First-principles data

Formula & System & Functional & Remark & Result \\
\hline
amorphous SiBCN network in which 8% of the atoms are hydrogen (simulation cell Si$_{28}$B$_{24}$N$_{54}$C$_{8}$H$_{10}$) & reaction Si-C + HF → Si-F + H-C of one molecule with one Si-C bond, for one representative 1.96 Å Si–C bond, attacked Si coordinated by 3 N and 1 C, leaving C by 1 B and 3 Si, at 80°, 108° and 134° to the breaking bond & r2SCAN+rVV10 & this method missed its lab check on reaction energies; the glass is a bond-switching model; other bonds change too; this glass's gap and easiest reactions may be those of defects; the molecule splits at another bond first & reaction energy (from the free gas and the empty glass, negative if favourable) -0.63 eV \\
5-atom Ir nanocluster on the clean (10-10) face of wurtzite-type ZnO & most stable cluster geometry obtained, surface reaction not included & GGA-PBEsol & the same calculation in r2SCAN+rVV10 missed its lab check; a larger cell may hold a lower, longer shape; rests on an intact structure that is metastable against reacting with the surface; the flat form isn't level & binding energy per atom against isolated adatoms (positive if bound) 2.62 eV; energy to detach one atom as an isolated adatom 3.54 eV; energy per atom relative to the bulk metal 2.69 eV; binding energy per atom against free atoms (positive if bound) 5.69 eV \\
amorphous form of InGaZnO$_{4}$ & O atom (neighbours Ga at 1.89 Å (which has 4 O), Zn at 1.99 Å (4 O), Zn at 2.12 Å (4 O), In at 2.25 Å (4 O); 5.79 Å from the defect) at an O vacancy holding one H (charge 0; as H on metal; the missing O was bonded to 2 In and 1 Ga; nearest metals Ga at 2.1 Å, Ga at 2.3 Å, In at 2.5 Å, In at 2.7 Å and In at 3.4 Å) & r²SCAN & a learned potential made the glass; it may ionize in a larger cell; this form is never the stable one in HSE06 & net s spin on the atom (in its PAW sphere) 0.016 electrons; net p spin on the atom (in its PAW sphere) 0.054 electrons \\
the gas-phase protolysis TiF4 + CH3CH(CH3)OH → Ti(CH3CH(CH3)O)F3 + HF & - & PBE0-D3(BJ)//ωB97X-D3(BJ) & the same calculation in ωB97M-V missed its lab check on activation energies; the saddle lies below the separated products & activation enthalpy at 298 K (from separated reactants, singlet path) 10.0 kJ/mol \\